Simulation summary

Formula; Space group; System; Method; Remark; Result
diamond cubic silicon; -; complex of interstitial O and C on a lattice site, charge 0, Cs symmetry, local vibrational mode: the highest of 5, an asymmetric Si-O-Si stretch; DFT (r2SCAN); -; harmonic ¹⁶O → ¹⁸O isotope shift for the defect O atom -51.2 cm^-1
monoclinic hafnium oxide; P21/c; complex of interstitial H and a vacancy on the O sublattice, charge -1, at a 4-fold site of O, C1 symmetry, local vibrational mode: the highest of 3; DFT (r2SCAN); -; "deuterium isotopic shift Δν in the harmonic approximation (D substituted for the defect H) -426.6 cm^-1; ratio of harmonic wavenumbers before and after replacing the H atom in the defect with deuterium 1.403"
4H-silicon carbide; P63mc; complex of a C self-interstitial and substitutional P on the Si site, 4H polytype, charge 0, Cs symmetry, local vibrational mode: the 2nd highest of 4, shared by the defect's C and P; DFT (r2SCAN); may lie within the host's longitudinal optical band; "harmonic isotopic shift Δν relative to ¹²C on ¹³C labeling of the defect's C atom -15.9 cm^-1; Δω_harm (¹²C→¹³C, one C at 1.40 Å from defect C) -11.6 cm^-1"